DFT results

At the r2SCAN level, the ZrSi2/Si(100) interface, with interfacial P shows an interface energy per unit area of 0.84 J/m2. According to r2SCAN+rVV10, Na2Se(110) with a Cu2GeSe3(010) overlayer has a W_sep of 0.54 J/m2, a smallest cross-interface atomic separation of 2.41 Å and a dipole potential step across the interface of 1.47 eV. At the r2SCAN+rVV10 level, Ti2AlC(0001) with a LaGa2(10-11) overlayer shows a W_sep of 2.90 J/m2, a smallest cross-interface atomic separation of 2.57 Å and a contact potential difference V_CPD of -1.13 eV. At the r2SCAN+rVV10 with HSE06 band edges level, Pmn21 WTe2(001) on Amm2 BaTiO3(010) (remark: this method failed a lab check: a barrier's change between two metals on one substrate) shows an n-type Schottky barrier height of 1.14 eV and a p-type Schottky barrier height of 2.38 eV. According to r2SCAN, a BiGa electrode on ZrO2 (remark: a learned potential made the glass) has a work function Φ of the detached electrode of 4.108 eV and an unrelaxed work of separation of 0.617 J/m2. According to a dielectric-dependent hybrid+SOC, the β-Ga2O3/β-Ga0.75Al1.25O3 heterojunction grown on β-Al0.5Ga1.5O3(010) has a conduction band step from β-Ga2O3 to β-Ga0.75Al1.25O3 of 1.328 eV, a computed bandgap of β-Ga2O3 of 5.159 eV and a computed bandgap of β-Ga0.75Al1.25O3 of 6.528 eV. According to r2SCAN with HSE06 band edges, Gd3Si5 on Ge(111) (remark: 4f levels left out) has an n-type Schottky barrier height of 0.12 eV and a p-type Schottky barrier height of 0.54 eV. At the r2SCAN with HSE06 band edges level, largely disordered RhZr on amorphous ZrO2 with 4.5 O/nm² between them (remark: a learned potential made the glass; doubtful) shows a p-type Schottky barrier height of 4.161 eV.